First-principles data

FeOF (iron(III) oxyfluoride) (P2$_1$/c) was studied in r2SCAN+U, where its m$_h$* (8° from c*) equals 1.2 m_e, its hole eff. mass (b direction) equals 3.3 m_e and its effective hole mass along a direction 8° from the a axis equals 12 m_e.